crystal, symmetry, case, method, result
Ca2 Ge2 N6 Sr3, #12, (11-2) slab, DFT (r2SCAN), surface energy 0.86 J/m²
Ga1 O6 Sb3, #14, (110) slab, r2SCAN+rVV10, surface energy 0.46 J/m²
Na3 O4 Ta1, #13, gap: G0W0, the Bethe-Salpeter equation (on r2SCAN's bands), binding energy of the lowest singlet exciton by the Bethe-Salpeter equation 1.923 eV; height of the first bright exciton above the lowest singlet 125 meV; separation of the lowest singlet from the first that isn't dark 21 meV; total oscillator strength of the first bright exciton 0.14 per nm³; best-polarised oscillator strength of the first bright exciton 0.4 per nm³; height of the lowest singlet exciton above the lowest triplet 485.8 meV
Bi2 Ca1 Mg2, #164, -, G0W0 with spin-orbit coupling, calculated band gap 0.94 eV
U2Mo2C3, C2/m, "wavelength: 633, thickness: 10", DFT (r2SCAN), least plasma energy over polarisations 1.76 eV; ratio of the second-greatest to the greatest of the three principal plasma energies 0.82; reflectance at 633 nm 53 %; plasmonic quality −ε1/ε2 at 633 nm 0.00; lightness L* 76; redness a* 1
Ge1 Hf1 Ir1 Li2 Rh1 Si1 Ti1, #160, -, r2SCANh, formation energy -0.90 eV per atom
Ge2 K2 Nb1 O10 Ta1, #33, -, "r2SCAN, static, by perturbation theory", powder's static d 1.93 pm/V; largest static d for like polarisations 3.71 pm/V
Mn2FeN3, I4/mmm, -, DFT (r2SCAN), density 6.27 g/cm³; energy above competing phases 79 meV/atom; cohesive energy 4.61 eV/atom; states at Fermi level 0.38 per eV per atom
Ge1 Zr2, #140, -, DFT (r2SCAN), "resistivity at 300 K of a square wire 8 nm wide in r2SCAN, with any correction for spin-orbit coupling 17.9 μΩ cm; Drude lifetime of the electrons at 300 K in r2SCAN, with any correction for spin-orbit coupling 16.5 fs; phonon-limited resistivity at 77 K by Ziman's formula 2.89 μΩ cm; plasma energy in r2SCAN, with any correction for spin-orbit coupling 3.73 eV; rise of the phonon-limited resistivity with temperature at 300 K in r2SCAN, with any correction for spin-orbit coupling 0.368 % per K; ratio of the highest to the lowest resistivity by direction in r2SCAN, with any correction for spin-orbit coupling 2.77"
Cs2CuVTe3S, P-1, -, DFT (r2SCAN), formation energy -0.90 eV per atom
K4 Li1 Na1 P18, #1, -, DFT (r2SCAN), density 1.95 g/cm³; energy above competing phases 16 meV/atom; cohesive energy 3.19 eV/atom
O4 Si1 Sn1, #63, -, DFT (r2SCAN), density 4.96 g/cm³; energy above competing phases 118 meV/atom; cohesive energy 5.54 eV/atom
Fe11 Sb10 Ta9, #115, -, DFT (r2SCAN), density 11.17 g/cm³; energy above competing phases 34 meV/atom; cohesive energy 5.08 eV/atom; states at Fermi level 0.06 per eV per atom
Al5 Be1 C2 N3, #160, -, r2SCAN+rVV10, density 3.10 g/cm³; energy above competing phases 52 meV/atom; cohesive energy 5.75 eV/atom
Br1 O1 Tm1, #129, temperature: 300, Boltzmann equation in r2SCAN+D4, "mean lattice thermal conductivity at 300 K by the Boltzmann equation in r2SCAN 5.92 W/(m K); lattice thermal conductivity in its worst direction at 300 K by the Boltzmann equation in r2SCAN 0.68 W/(m K); ratio of the lattice thermal conductivity in r2SCAN with dispersion forces at 300 K in the best direction to that in the worst 12.5; mean width of the phonons, as a share of their frequency, in r2SCAN with dispersion forces at 300 K 1.8 %; share of the lattice thermal conductivity that is tunnelling between modes at 300 K by the Boltzmann equation in r2SCAN 2.00 %"
Hf2 N4 Ti1 Zr1, #166, -, isotropic Eliashberg theory in PBEsol, superconducting temperature by isotropic Eliashberg theory 7.1 K